Computed values

| Crystal | Space group | experiment | Method | Remark | Calculated band-gap energy [eV] |
|---|---|---|---|---|---|
| Cd4Te3Se | Pmm2 | - | G0W0 with spin-orbit coupling | - | 1.39 |
| Ga4S3 | Pnnm | - | HSE06 hybrid DFT | - | 1.45 |
| wolframite-type MgWO4 | No. 13 | band gap = 4.06 eV (wolframite, direct, optical absorption) | DD-r2SCANH with spin-orbit coupling | - | 5.84 |
| CuAuS | Cmcm | - | HSE06 hybrid DFT | - | 1.60 |
| HgIn2SnP4 | I-42m | - | HSE06+D3 | - | 1.09 |
| θ-CuGa2 | - | - | r2SCAN meta-GGA | - | 0.00 |
| rhombohedral Y18Cu6TiSi5S42 | No. 146 | - | r2SCANh | - | 2.49 |
| tetragonal TmPaO4 | No. 123 | - | HSE06 hybrid DFT | 4f levels left out | 4.13 |
| monoclinic ordered In0.75Ga1.25O3 | No. 8 | - | HSE06 hybrid DFT | - | 3.55 |
| grattarolaite (Fe3O3(PO4)) | R3m | - | HSE06 hybrid DFT | - | 3.85 |
| monoclinic Tl2ThTe3 | No. 12 | - | r2SCAN+rVV10 | - | 1.58 |
| orthorhombic Y3Cu11 | No. 71 | - | r2SCAN meta-GGA | - | 0.00 |